Calculated properties

1. ordered Hf$_{0.75}$Zr$_{0.25}$S$_{0.5}$Se$_{1.5}$ (Cm), neutral missing Se atom (site 1 of 4), supercell of 36 atoms: rVV10 (remark: doubtful: it relaxed to a cell whose proportions differ from the given one's by over 8%) calculated widest gap near the Fermi level 0.819 eV, calculated gap between filled and empty levels 0.000 eV
2. AcSrO$_2$I (I4mm), Te replacing I, 1/5 substitution: DD-r2SCANH calculated widest gap near the Fermi level 2.994 eV, calculated gap between filled and empty levels 1.845 eV, net spin moment of the cell 1 μB, largest spin moment on one atom 0.562 μB
3. ordered Cd$_{0.5}$Hg$_{0.25}$Zn$_{0.25}$S (I-4): LDA calculated widest gap near the Fermi level 0.605 eV, calculated gap between filled and empty levels 0.605 eV
4. ZnHgMgS$_3$ (C2): GW (G0W0@r2SCAN) calculated widest gap near the Fermi level 2.179 eV, calculated gap between filled and empty levels 2.179 eV